With r²SCAN, we obtain for Dy3Al4 (Immm) a formation energy of -0.5 eV/atom. With r²SCAN, we obtain for TlSc4N3 (P63/mmc) a formation energy of -1.7 eV/atom. Calculations on PdCu5Al2 (P-4m2) with r²SCAN yield a formation energy of -0.3 eV/atom. With r²SCAN, we obtain for MnPdO4 (P21/c) a formation energy of -1.2 eV/atom. Calculations on ZrWO4 (P2/c) with r²SCAN yield a formation energy of -2.7 eV/atom. With r²SCAN, we obtain for PtGaSn (F-43m) a formation energy of -0.5 eV/atom. Calculations on Ga3SiCN3 (Pm) with HSE06+D3 yield a formation energy of -0.6 eV/atom. With r²SCAN, we obtain for Cs2Mg3Te4 (Ibam) a formation energy of -1.2 eV/atom. Calculations on Ta5Sb4 (I4/m) with r²SCAN+rVV10 yield a formation energy of -0.2 eV/atom. Calculations on MgB9N (R-3m) with HSE yield a formation energy of -0.4 eV/atom. Calculations on K5Te3 (I4/m) with r²SCAN+rVV10 yield a formation energy of -1.2 eV/atom. With r²SCAN, we obtain for Co3AlSi5 (C2/c) a formation energy of -0.4 eV/atom. With r²SCAN, we obtain for double perovskite Nd2ZnIrO6 a formation energy of -2.4 eV/atom. With r²SCAN, we obtain for PaZr (Pmmn) a formation energy of 0.0 eV/atom. Calculations on Ag2WS4 (I-42m) with r²SCAN+rVV10 yield a formation energy of -0.3 eV/atom. With r²SCAN, we obtain for BaSeF (Cmce) a formation energy of -2.9 eV/atom. Calculations on Ba4Cu3Mn2O4S4 (Ibam) with r²SCAN yield a formation energy of -1.8 eV/atom. Calculations on HfZr2O (Pnna) with r²SCAN yield a formation energy of -1.5 eV/atom. Calculations on spinel MgRh2O4 with r²SCANh yield a formation energy of -1.6 eV/atom. Calculations on SrPdIn (Pnma) with r²SCAN yield a formation energy of -0.7 eV/atom. With r²SCAN, we obtain for AgCo4GaSe8 (F-43m) a formation energy of -0.4 eV/atom. Calculations on GaAlTe3 (Cc) with r²SCAN yield a formation energy of -0.5 eV/atom. Calculations on Ca7Ga3N2 (Cmmm) with r²SCAN yield a formation energy of -0.7 eV/atom. Calculations on NpRh4Zn3 (P4/mmm) with r²SCAN yield a formation energy of -0.6 eV/atom.